hydroxylated monoclinic ZrO2 (-111) facet with 4.5 μ-OH groups per nm², B atom (bonded to 3 Cl, and to O of the surface) of intact adsorbed BCl3, coverage 0.75 per nm² by HSE06 ΔSCF on r2SCAN+rVV10 geometries (remark: not checked against measurements; a bond of the surface opens) → B 1s core-level shift with respect to B bound to 3 Cl atoms in gaseous BCl3 -2.02 eV